| Crystal | Symmetry | Case | Method | Remark | Magnetic moment [Bohr magnetons per atom] |
|---|---|---|---|---|---|
| Co$_{4}$RuZr$_{5}$ | P4/mmm, no. 123 | (101) surface, d$_{slab}$ = 9.3 Å | r2SCAN | - | 0.42 |
| Ti2ZrMoSe8 | C2/m | - | LDA | - | 0.00 |
| CoNi2 | C2/c | (100) surface, 8.0 Å film | HSE06 | - | 1.22 |
| PdCoFeMn | P4mm, no. 99 | (110) surface, d$_{slab}$ = 3.8 Å | HSE06 | - | 2.38 |
| Ga$_{4}$Mn$_{3}$ | R-3m, no. 166 | - | HSE06 | - | 1.57 |
| AgCo | P-3m1, no. 164 | (10-10) surface, d$_{slab}$ = 4.7 Å | PBEsol | doubtful: this method may have relaxed the cell to another structure than the given one | 0.87 |
| IrRhAl4 | - | (010) film, about 7 Å thick (on the ordered crystal's own axes), with Ni for the outermost Al | LDA | - | 0.12 |
| MnPbBr$_{4}$ | P2/m, no. 10 | freestanding sheet, 1 monolayer | rVV10 | - | 0.83 |
| FeSb$_{2}$O$_{6}$ | - | (100) surface slab, approximately 9 Å thick, with S on the outermost O sites | LDA | - | 0.44 |
| SnNi$_{2}$Pu$_{2}$ | P4/mbm, no. 127 | (100) surface, d$_{slab}$ = 7.0 Å | HISS | not the ground state | 2.13 |
| MnYCsBr$_{6}$ | P312, no. 149 | (11-20) surface, d$_{slab}$ = 7.0 Å | EV93 | - | 0.56 |
| Mn$_{2}$TaB$_{4}$ | Immm, no. 71 | - | vdW-DF2 | - | 0.51 |
| CoBa$_{2}$B$_{2}$O$_{6}$ | C2/m, no. 12 | - | r2SCAN | not the ground state | 0.27 |
| MnNi5Zn6 | Immm | (001) surface, 11.3 Å film | PBEsol | - | 0.28 |
| VCrRbCl$_{6}$ | P312, no. 149 | - | PBEsol | - | 0.67 |
| VH$_{4}$O$_{2}$ICl | Cm, no. 8 | - | LDA+U | not the ground state | 0.33 |
| Ni$_{3}$Pt$_{2}$ | I4/mmm, no. 139 | (110) surface, d$_{slab}$ = 7.6 Å | optB88-vdW | doubtful | 0.47 |
| Ru$_{3}$Sr$_{2}$O$_{8}$ | C2/m, no. 12 | - | HISS | - | 0.46 |
| ErAu4 | I4/m | - | HSE06 | - | 0.51 |
| PdCo$_{2}$ | P-62m, no. 189 | (10-10) surface, d$_{slab}$ = 7.8 Å | r2SCAN | - | 1.41 |
| Co$_{6}$BPb$_{2}$ | Fm-3m, no. 225 | - | LDA | - | 0.35 |
| Al$_{8}$Rh$_{2}$Fe | Immm, no. 71 | (001) surface, d$_{slab}$ = 10.7 Å | r2SCAN | not the ground state | 0.09 |
| BiUTe | P4/nmm, no. 129 | (100) surface, d$_{slab}$ = 4.3 Å | PBEsol+D4 | - | 0.98 |
| Ni$_{6}$Pd$_{2}$N | - | (111) surface slab, around 8 Å in thickness, indices relative to the ordered structure's axes, outermost Ni exchanged for Co | r2SCAN | - | 0.84 |